Simulation summary

DFT (PBEsol) gives the (010) facet of NbWMo4 (space group Cmm2) (film 11.2 angstroms in thickness) a mean density of states in a window of roughly ±0.2 eV centred on EF of 0.699 states/eV per atom.
r2SCAN+rVV10 gives the (10-10) facet of Rh2Co (space group P-3m1) (film 6.8 angstroms in thickness) a mean density of states in a window of roughly ±0.2 eV centred on EF of 1.159 states/eV per atom, a degree of spin polarisation around EF of -12.52 % and a max. atomic spin moment ms of 2.223 Bohr magnetons.
DFT-LDA gives the (001) facet of Mg8Rh2Au (space group C2/m) (film 6.2 angstroms in thickness) a mean density of states in a window of roughly ±0.2 eV centred on EF of 0.431 states/eV per atom.
WC predicts that the (001) facet of ScPd4Au5 (space group P-1) (film 12.1 angstroms in thickness) has a mean density of states in a window of roughly ±0.2 eV centred on EF of 0.348 states/eV per atom.
r2SCAN meta-GGA gives MgAgCu2 (space group I-4m2) a mean density of states in a window of roughly ±0.2 eV centred on EF of 0.287 states/eV per atom and an average Fermi velocity of 11.86 10⁵ m/s.
DFT-LDA predicts that Be2Hf (space group P6/mmm) has a mean density of states in a window of roughly ±0.2 eV centred on EF of 0.554 states/eV per atom and an average Fermi velocity of 4.789 10⁵ m/s.
HISS gives CoAgCu4 (space group P4mm) a mean density of states in a window of roughly ±0.2 eV centred on EF of 0.290 states/eV per atom and a degree of spin polarisation around EF of -28.46 %.
r2SCAN+SOC predicts that the (110) facet of MgIrRhAl (space group F-43m) (film 8.5 angstroms in thickness) (remark: doubtful) has a mean density of states in a window of roughly ±0.2 eV centred on EF of 0.517 states/eV per atom.
r2SCAN+rVV10 predicts that a sheet of MoReS2Se2 (space group Pm) (2 layers) has a mean density of states in a window of roughly ±0.2 eV centred on EF of 0.496 states/eV per atom.
MS-PBEl gives the (101) surface of Ca2Pd3 (space group P4/mbm) (10.7 Å film) a mean density of states in a window of roughly ±0.2 eV centred on EF of 0.367 states/eV per atom.
vdW-DF-cx predicts that the (110) facet of Co2NiCu2 (space group I4mm) (film 6.9 angstroms in thickness) has a mean density of states in a window of roughly ±0.2 eV centred on EF of 1.128 states/eV per atom, a degree of spin polarisation around EF of -70.79 % and a max. atomic spin moment ms of 1.780 Bohr magnetons.
r2SCAN+SOC predicts that the (001) facet of Ca4PdIn (space group C2/c) (film 8.4 angstroms in thickness) has a mean density of states in a window of roughly ±0.2 eV centred on EF of 0.612 states/eV per atom.
HSE06 hybrid DFT gives SrZnGa (space group Imm2) a mean density of states in a window of roughly ±0.2 eV centred on EF of 0.343 states/eV per atom.
DFT (PBEsol) gives a (100)-cut slab of MgNi2Si2 (about 11 Å thick, orientation given in the ordered crystal's axes, with cadmium in place of the outermost magnesium) a mean density of states in a window of roughly ±0.2 eV centred on EF of 0.446 states/eV per atom.
DFT (PBEsol) gives a (110)-cut slab of CoPtCuAl5 (~8 Å thick) a mean density of states in a window of roughly ±0.2 eV centred on EF of 0.451 states/eV per atom and a max. atomic spin moment ms of 0.000 Bohr magnetons.
HSE06 hybrid DFT predicts that the (10-10) facet of Ti3Cu4Ge2 (space group P-62m) (film 5.3 angstroms in thickness) has a mean density of states in a window of roughly ±0.2 eV centred on EF of 0.593 states/eV per atom.